First-principles data

Within r2SCAN+rVV10 with HSE06 band edges, a monoclinic Nb6C5(11-1) contact to 4H SiC(10-10) (remark: this method failed a lab check: a barrier's change between two metals on one substrate) is found to have an Ec − EF at the interface of 1.48 eV and an EF − Ev at the interface of 1.66 eV.
Fd-3m LaMg2(111) on Pnma TiSi(001) was studied in r2SCAN+rVV10, where its work of interfacial separation equals 2.36 J m-2, its shortest nearest-neighbor distance across the interface equals 2.69 angstrom and its Φ(LaMg2) − Φ(TiSi) equals -0.83 eV.
NiZn/6H-SiC(0001) was studied in r2SCAN, where its areal energy density of the interface equals 1.37 J m-2.
Within r2SCAN, the largely disordered Ti3Tl/a-ZrO2 interface, interfacial oxygen 2 nm⁻² (remark: a learned potential made the glass) is found to have a work function of the metal surface exposed by separating the interface of 3.740 eV and an unrelaxed interfacial separation energy per unit area of 3.512 J m-2.
Within r2SCAN, YGe/6H-SiC(000-1) is found to have an areal energy density of the interface of 1.70 J m-2.
Within r2SCAN with HSE06 band edges, Pt2Si/ZnO(10-10) (remark: this method failed its lab check) is found to have an Ec − EF at the interface of -0.06 eV and an EF − Ev at the interface of 2.56 eV.
the Ir3Zr/a-SiO2 interface was studied in r2SCAN (remark: a learned potential made the glass), where its effective work function equals 4.328 eV, its work function of the metal surface exposed by separating the interface equals 3.850 eV and its unrelaxed interfacial separation energy per unit area equals 1.401 J m-2.
Within r2SCAN+rVV10, cubic AlAs(110) on cubic AlP(110) is found to have a valence-band offset (AlAs minus AlP) of 0.64 eV.
Within r2SCAN with HSE06 band edges, ScPd/6H-SiC(0001) (remark: this method failed its lab check) is found to have an Ec − EF at the interface of 1.45 eV and an EF − Ev at the interface of 1.46 eV.
Within r2SCAN+rVV10 with HSE06 band edges, tetragonal Ba2ZrO4(001) on anti-Ruddlesden-Popper Ca4P2O(001) is found to have a valence-band offset (Ba2ZrO4 minus Ca4P2O) of -2.45 eV and a conduction-band offset (Ba2ZrO4 minus Ca4P2O) of 0.13 eV.
Pt2Ga3/GaN(0001) was studied in r2SCAN with HSE06 band edges (remark: this method failed its lab check), where its Ec − EF at the interface equals 0.94 eV and its EF − Ev at the interface equals 2.21 eV.
monolayer GeI2 stacked on monolayer HfS3 was studied in HSE06 with r2SCAN's spin-orbit shift, where its calculated band gap of HfS3 equals 1.937 eV and its calculated band gap of GeI2 equals 2.665 eV.